Q: What does MACE-MPA-0 (machine-learned potential) give for BaSrPb2O6 in I-42m (remark: doubtful: the cell and its end members may not have kept one structure)?
A: The mixing energy relative to BaPbO3 and SrPbO3 in the I4/mcm structure is 1.988 meV/atom.